Computed values

When the reaction OH* + PhPO3H2 → C6H6O3P* + H2O (PhPO3H2 = phenylphosphonic acid) on SiOCH, modeled as methylated amorphous SiO₂ with 2.8 Si-CH₃ and 1.4 OH per nm² (1.45 nm² cell, gas at 10 Pa) is calculated with transition-state theory on rev-vdW-DF2//r2SCAN+rVV10 (remark: this method missed its lab check on sticking probabilities; a higher saddle may lie on the way; one patch of a glass that a learned potential made; the slab may have a lower form), the log10 of the net turnover frequency in s⁻¹ at 150 °C, neglecting competing reactions is 0.3, the log10 of the net turnover frequency in s⁻¹ at 250 °C, neglecting competing reactions is -0.1, the log10 of the net turnover frequency in s⁻¹ at 350 °C, neglecting competing reactions is -0.6 and the log10 of the net turnover frequency in s⁻¹ at 450 °C, neglecting competing reactions is -0.9. When the reaction MoO2(acac)2 → C10H13MoO6* + H* (by C-H scission; MoO2(acac)2 = bis(acetylacetonato)dioxomolybdenum) at a full inhibitor layer of aniline (bound by aniline → C6H6N* + ½ H2; 2.7 per nm²), less one molecule per cell, on bare W(110) (1.48 nm² cell, gas at 10 Pa) is calculated with transition-state theory on r2SCAN+rVV10 (remark: not checked against measurements; assumes that the H is carried off; with estimated vibrations), the log10 of the net turnover frequency in s⁻¹ at 150 °C, neglecting competing reactions is 3.4, the log10 of the net turnover frequency in s⁻¹ at 250 °C, neglecting competing reactions is 4.1 and the log10 of the net turnover frequency in s⁻¹ at 350 °C, neglecting competing reactions is 4.1. When the reaction Ru(tmm)(CO)3 → Ru(tmm)(CO)2* + CO (Ru(tmm)(CO)3 = tricarbonyl(trimethylenemethane)ruthenium) on bare amorphous HfO2 (1.19 nm² cell, gas at 10 Pa) is calculated with transition-state theory on HSE06-D3(BJ)//r2SCAN+rVV10 (remark: r2SCAN+rVV10 missed its lab check on sticking probabilities; one patch of a glass that a learned potential made; the adsorbed molecule has a nearly broken bond), the log10 of the net turnover frequency in s⁻¹ at 150 °C, neglecting competing reactions is -4.4, the log10 of the net turnover frequency in s⁻¹ at 250 °C, neglecting competing reactions is -3.6, the log10 of the net turnover frequency in s⁻¹ at 350 °C, neglecting competing reactions is -3.2 and the log10 of the net turnover frequency in s⁻¹ at 450 °C, neglecting competing reactions is -2.8. When the reaction Cu(hfac)2 → Cu(hfac)* + hfac* (Cu(hfac)2 = bis(hexafluoroacetylacetonato)copper) at a full inhibitor layer of aniline (bound by aniline → C6H6N* + ½ H2; 5.4 per nm²) on bare Cu(111) (1.48 nm² cell, gas at 10 Pa) is calculated with transition-state theory on r2SCAN+rVV10 (remark: not checked against measurements; a lower path may exist; an inhibitor lifts off the surface, over an unknown barrier; crowded by its periodic images; from a constrained structure, not a true saddle; includes a rearrangement of the surface; the final products' energy is unknown; the inhibitors move aside, over an unknown barrier; with estimated vibrations), the log10 of the net turnover frequency in s⁻¹ at 150 °C, neglecting competing reactions is -66.6, the log10 of the net turnover frequency in s⁻¹ at 250 °C, neglecting competing reactions is -54.1 and the log10 of the net turnover frequency in s⁻¹ at 350 °C, neglecting competing reactions is -45.5.